DFT results

When monoclinic LaY3Si4 (Cm) is calculated with DFT-r2SCAN, the mean distance from La to its 6 nearest neighbours is 3.098 Å. We ran mBJ on monoclinic CaAl2O4 (P2_1/m) and found that its hole mass (harmonic mean over directions) is 1.327 m_e and its median energy of the optical transitions is 14.51 eV. When Mn incorporated on the Ti sublattice in ilmenite NiTiO3 (R-3) (25% Mn-doped) is calculated with DFT-HSE06 (remark: not the ground state), the lattice constant a is 4.994 Å, the lattice constant c is 13.74 Å, the mean distance from the doped site to its 6 nearest neighbours is 1.910 Å and the change in volume per atom is -1.453 %. We ran DFT-HSE06 on tetragonal NiCr2Te4 (I4_1/amd) (remark: doubtful) and found that its largest spin moment on one atom is 3.210 μB. When Ge substituting for As (site 1 of 2) in In2Al3PAs4 (I-4m2) (1 in 12) is calculated with DFT-HSE06 (remark: doubtful: it includes the strain energy of another functional's geometry), the substitution energy is 1.93 eV. We ran r2SCAN-L on a neutral Si-on-Ni antisite in Ti2CoNi2Si4 (P-3m1) (36-atom cell) and found that its density of states within about 0.4 eV of the Fermi level is 0.351 states/eV per atom. When a neutral Ni antisite on the Mg site in cubic Mg6NiO8 (Fm-3m) (30 atoms per supercell, pure elements as reference) is calculated with r2SCAN+rVV10, the formation energy is 3.64 eV. In experiments on bulk LiGaO2 (orthorhombic, Pna21), the band gap is 5.6 eV. When tetragonal LiGaO2 (110) (I-42d) (film thickness 9.5 Å) is calculated with HISS, the theoretical smallest direct gap is 5.299 eV. When monoclinic Hf5Pd (P2/m) is calculated with DFT-PBEsol, the volume is 20.0 Å³ per atom. We ran AM05 on Ta incorporated on the In sublattice in L12 Pt3In (1 in every 8 substituted) (remark: doubtful: it includes the strain energy of another functional's geometry) and found that its substitution energy is -2.34 eV. When hexagonal SrHOBr (11-20) (P6_3mc) (film thickness 10.4 Å) is calculated with MS-PBEl, the electron affinity is 1.24 eV. When tetragonal VCrMoMn3 (I4/mmm) is calculated with SevenNet-l3i5 (machine-learned potential), the volume is 12.1 Å³ per atom. When orthorhombic SnSi2Ge3 (C222_1) is calculated with DFT-PBEsol, the bulk modulus is 71 GPa. We ran optB88-vdW on orthorhombic Pd2Ge3 (Pnma) and found that its density of states within about 0.4 eV of the Fermi level is 0.257 states/eV per atom. When tetragonal Ag2AlBO4 (100) (I-4) (film thickness 4.8 Å) is calculated with optPBE-vdW, the ionization energy is 5.37 eV. We ran DFT-PBEsol on monoclinic Ta2S3 (P2_1/m) and found that its formation energy is -1.12 eV per atom. When Pd incorporated on the Au sublattice (next to 10 Au and 2 Ni) in cubic NiAu7 (Fm-3m) (1 in every 28 substituted) is calculated with r2SCAN+SOC (remark: doubtful), the density of states within about 0.4 eV of the Fermi level is 0.508 states/eV per atom. We ran DFT-HSE06 on the (10-10) surface of IrCo2NiGa4 (R-3m) (4.7 Å film) and found that its density of states within about 0.2 eV of the Fermi level is 0.228 states/eV per atom, its spin polarisation near the Fermi level is 12.85 % and its largest spin moment on one atom is 1.954 μB. When a freestanding sheet of rhombohedral Ti2PS2 (R-3m) (3-layer) is calculated with r2SCAN+D3(BJ), the cleavage energy is 0.52 J/m². When orthorhombic Ir2Si (001) (Pnma) (film thickness 15.3 Å) is calculated with DFT-PBEsol, the density of states within about 0.2 eV of the Fermi level is 0.555 states/eV per atom. We ran DFT-r2SCAN on the neutral As vacancy (site 2 of 3) in monoclinic Al6PAs3Sb2 (Pm) (supercell size: 24 atoms) and found that its theoretical gap between filled and empty levels is 0.000 eV. We ran DFT-HSE06 on a neutral Ne interstitial in rhombohedral CdIn2GeO6 (R3) (supercell size: 40 atoms) and found that its theoretical widest gap near the Fermi level is 2.667 eV and its theoretical gap between filled and empty levels is 2.667 eV. We ran HSEsol on a (001) film of NbRhPt3 (about 8 Å thick ({110} on the underlying tetragonal axes), with Ta for the outermost Nb) and found that its theoretical band gap is 0.00 eV. We ran DFT-r2SCAN on monoclinic Rb4NiO4 (010) (C2/m) (film thickness 6.3 Å) and found that its surface energy is 0.41 J/m².